{"compound": "Mg14GeO13", "space_group": "R-3m", "method": "DFT (r2SCAN)", "difference in reflectivity between polarization directions at a wavelength of 555 nm [points]": 18}
{"compound": "Bi7Ba3K4O21", "space_group": "R-3m", "method": "r2SCAN+rVV10", "difference in reflectivity between polarization directions at a wavelength of 555 nm [points]": 0}
{"compound": "Bi7Ga2O11", "space_group": "Cc", "method": "DFT (r2SCAN)", "difference in reflectivity between polarization directions at a wavelength of 555 nm [points]": 14}
{"compound": "NaAs", "space_group": "P4/mmm", "method": "DFT (r2SCAN)", "difference in reflectivity between polarization directions at a wavelength of 555 nm [points]": 83}
{"compound": "GaCu3S4", "space_group": "I-42m", "method": "DFT (r2SCAN)", "difference in reflectivity between polarization directions at a wavelength of 555 nm [points]": 0}
{"compound": "Mg2La8P3S6", "space_group": "P2/m", "method": "r2SCAN+rVV10", "difference in reflectivity between polarization directions at a wavelength of 555 nm [points]": 1}
{"compound": "ZrLiSe2", "space_group": "P-3m1", "method": "DFT (r2SCAN)", "difference in reflectivity between polarization directions at a wavelength of 555 nm [points]": 6}
{"compound": "Cu2SCl", "space_group": "I-42d", "method": "DFT (r2SCAN)", "difference in reflectivity between polarization directions at a wavelength of 555 nm [points]": 7}
{"compound": "MoW2O7F2", "space_group": "C2", "method": "DFT (r2SCAN)", "difference in reflectivity between polarization directions at a wavelength of 555 nm [points]": 11}
{"compound": "W3O8", "space_group": "Cmmm", "method": "DFT (r2SCAN)", "difference in reflectivity between polarization directions at a wavelength of 555 nm [points]": 60}
{"compound": "Ni2CaSrH6", "space_group": "P4/mmm", "method": "DFT (r2SCAN)", "difference in reflectivity between polarization directions at a wavelength of 555 nm [points]": 1}
{"compound": "K4NaAlP2", "space_group": "Ibam", "method": "DFT (r2SCAN)", "difference in reflectivity between polarization directions at a wavelength of 555 nm [points]": 11}
{"compound": "ThNd7B48", "space_group": "I4/mmm", "method": "DFT (r2SCAN)", "difference in reflectivity between polarization directions at a wavelength of 555 nm [points]": 0}
{"compound": "Ti2O2N", "space_group": "Immm", "method": "DFT (r2SCAN)", "difference in reflectivity between polarization directions at a wavelength of 555 nm [points]": 34}
{"compound": "MgNaRbSb", "space_group": "P4/nmm", "method": "DFT (r2SCAN)", "difference in reflectivity between polarization directions at a wavelength of 555 nm [points]": 15}
{"compound": "Zr2CaN3", "space_group": "C2/m", "method": "DFT (r2SCAN)", "difference in reflectivity between polarization directions at a wavelength of 555 nm [points]": 2}
{"compound": "CaTi3N4", "space_group": "R-3m", "method": "DFT (r2SCAN)", "difference in reflectivity between polarization directions at a wavelength of 555 nm [points]": 0}
{"compound": "Na2CsAs4", "space_group": "P4/mmm", "method": "DFT (r2SCAN)", "difference in reflectivity between polarization directions at a wavelength of 555 nm [points]": 79}
{"compound": "Rb2HfTe2F", "space_group": "P-3m1", "method": "r2SCAN+rVV10", "difference in reflectivity between polarization directions at a wavelength of 555 nm [points]": 9}
{"compound": "Mg2Tm5S8", "space_group": "Immm", "method": "DFT (r2SCAN)", "difference in reflectivity between polarization directions at a wavelength of 555 nm [points]": 8}
{"compound": "Zr7Sc20N26", "space_group": "R3m", "system": "wavelength: 555, thickness: 200", "method": "DFT (PBEsol)", "difference in reflectivity between polarization directions at a wavelength of 555 nm [points]": 0}
{"compound": "PdAlO2", "space_group": "R-3m", "method": "DFT (r2SCAN)", "difference in reflectivity between polarization directions at a wavelength of 555 nm [points]": 8}
{"compound": "GaCu2LiS4", "space_group": "I-4", "method": "DFT (r2SCAN)", "difference in reflectivity between polarization directions at a wavelength of 555 nm [points]": 2}
{"compound": "Li2Ca6Sc4O11", "space_group": "R-3m", "method": "DFT (r2SCAN)", "difference in reflectivity between polarization directions at a wavelength of 555 nm [points]": 9}
{"compound": "Ge4MoReN8", "space_group": "Pmma", "method": "DFT (r2SCAN)", "difference in reflectivity between polarization directions at a wavelength of 555 nm [points]": 5}
{"compound": "Mo3O7F2", "space_group": "Amm2", "system": "wavelength: 555, thickness: 200", "method": "DFT (r2SCAN)", "difference in reflectivity between polarization directions at a wavelength of 555 nm [points]": 11}
{"compound": "Y3Ba2Te4F2", "space_group": "P-3m1", "method": "r2SCAN+rVV10", "difference in reflectivity between polarization directions at a wavelength of 555 nm [points]": 1}
{"compound": "Sc2SbI2", "space_group": "P-3m1", "method": "DFT (r2SCAN)", "difference in reflectivity between polarization directions at a wavelength of 555 nm [points]": 10}
{"compound": "W5O14", "space_group": "Cmmm", "method": "DFT (r2SCAN)", "difference in reflectivity between polarization directions at a wavelength of 555 nm [points]": 1}
{"compound": "TaTi2Sc7N10", "space_group": "P2/m", "method": "DFT (r2SCAN)", "difference in reflectivity between polarization directions at a wavelength of 555 nm [points]": 4}
{"compound": "Cs7B12H12", "space_group": "R-3m", "system": "wavelength: 555, thickness: 200", "method": "DFT (r2SCAN)", "difference in reflectivity between polarization directions at a wavelength of 555 nm [points]": 2}
{"compound": "Y3CaTe4", "space_group": "Pm-3m", "method": "DFT (r2SCAN)", "difference in reflectivity between polarization directions at a wavelength of 555 nm [points]": 0}